- bare W(110), surface W atom (bonded to H and 10 W, and to Si of the adsorbate; level with the adsorbate-free surface's top heavy atom; one of 3 alike) beside intact adsorbed SiH3(NiPr2), coverage 0.88 per nm²: r²SCAN on r²SCAN+rVV10 geometries (remark: partly dissociated, with a bond stretched by over 18%; at best metastable, as a reacted form is lower) Bader effective charge of tungsten in the ground state 0.15 e, net Bader charge of the core-ionized tungsten atom, core-hole charge included -0.48 e, initial-state W 4f7/2 CLS range over like atoms (max − min) 0.12 eV